HSE06 gives Bi4Sb3Se (No. 6) (remark: doubtful: it relaxed to a cell whose proportions differ from the given one's by over 8%) a formation energy from the elements of -0.01 eV/atom.

PET-OMat-S+D3(BJ) (machine-learned potential) predicts that AuC2Cs (No. 131) has a formation energy from the elements of 0.20 eV/atom.

PBEsol predicts that BaSr3La2O6 (C2) has a formation energy from the elements of -2.82 eV/atom.

PET-OMat-S (machine-learned potential) predicts that Cd4Mg4Se7Te (No. 25) has a formation energy from the elements of -0.90 eV/atom.

OFR2 gives AgSe8W6 (No. 148) (remark: doubtful: it includes the strain energy of another functional's geometry) a formation energy from the elements of -0.31 eV/atom.

r2SCAN+D3(BJ) gives Pt4SeS5Te2 (P1) a formation energy from the elements of -0.45 eV/atom.

r2SCAN gives Cd4SnO5 (I4/mmm) a formation energy from the elements of -1.16 eV/atom.

LDA gives B-tantalum pentoxide (remark: doubtful: it includes the strain energy of another functional's geometry) a formation energy from the elements of -3.36 eV/atom. In experiments on Ta2O5 (phase not stated), the formation enthalpy is -3.1 eV/atom (298 K).

r2SCAN predicts that Cu9MnNb2 (No. 123) (remark: not the ground state; doubtful: it includes the strain energy of another functional's geometry) has a formation energy from the elements of 0.24 eV/atom.

PBEsol predicts that Pd7Ta (No. 225) has a formation energy from the elements of -0.27 eV/atom.

MACE-MPA-0 (machine-learned potential) gives Zr4NbN4 (I4/m) a formation energy from the elements of -1.50 eV/atom.

HSE06 predicts that Al5As2N3 (No. 5) has a formation energy from the elements of -0.91 eV/atom.

PBEsol predicts that BaBiHgNa (No. 216) has a formation energy from the elements of -0.63 eV/atom.

SevenNet-0 (machine-learned potential) predicts that Ag2AuMg3 (No. 123) has a formation energy from the elements of -0.37 eV/atom.

LDA gives ClHRb2 (No. 123) a formation energy from the elements of -1.29 eV/atom.

PBEsol predicts that MgSSeZn (No. 160) has a formation energy from the elements of -0.99 eV/atom.

PET-OMat-S (machine-learned potential) gives FeMoP2Sr (No. 119) a formation energy from the elements of -0.68 eV/atom.

SCAN predicts that GeO4Ti (No. 14) (remark: doubtful: it includes the strain energy of another functional's geometry) has a formation energy from the elements of -2.59 eV/atom.

optPBE-vdW predicts that Mn2Ni2Pt3 (No. 8) (remark: doubtful: it includes the strain energy of another functional's geometry) has a formation energy from the elements of -0.12 eV/atom.

TM predicts that Al2Cu3Zn (No. 74) (remark: doubtful: it includes the strain energy of another functional's geometry) has a formation energy from the elements of -0.17 eV/atom.

BLYP gives BiCaCu (No. 216) (remark: doubtful: it includes the strain energy of another functional's geometry) a formation energy from the elements of -0.52 eV/atom.

r2SCAN predicts that Ca2NiAu3Ga4 (P-4m2) has a formation energy from the elements of -0.56 eV/atom.

PBEsol gives CsF6LaPb (No. 150) (P3 ordering, 40% unlike pairs) a formation energy from the elements of -3.23 eV/atom.

r2SCAN+rVV10 predicts that Hf2S3Te3Zr (No. 156) has a formation energy from the elements of -1.41 eV/atom.